gas-phase dissociative electron attachment e⁻ + AlMe2F → AlMeF + CH3⁻ by B2GP-PLYP-D3(BJ)//ωB97X-D3(BJ) (remark: not checked against measurements) => E$_{th}$ (thermochemical, 0 K) 3.53 eV
the gas-phase dissociative electron attachment e⁻ + InMe(SiH3) → In(SiH3)⁻ + CH3 by PBE0-D3(BJ)//ωB97X-D3(BJ) (remark: not checked against measurements) => E$_{th}$ (thermochemical, 0 K) 0.48 eV